Calculated properties

According to PET-MAD-S 1.6 (machine-learned potential), Ba3CaTeSe3 [Amm2, #38] has a formation energy of -2.3 eV atom⁻¹.
At the EAM (force field) level, intermetallic AgCu4(101) [P4/nmm, #129] (film 10.7 angstroms in thickness) shows an E_surf of 1.3 J m⁻².
According to GGA-PBEsol, the (10-10) surface of LaCu3Ge2 [P63/mmc] (10.6 Å film) has a N(E) within ~0.2 eV of EF of 0.533 states/eV per atom.
According to GGA-PBEsol, the copper silver cadmium iodide CuAg3Cd2I8 [C2, #5] (remark: doubtful: two programs disagree under PBEsol) has a hole effective mass mh* harmonically averaged over directions of 0.636 m₀.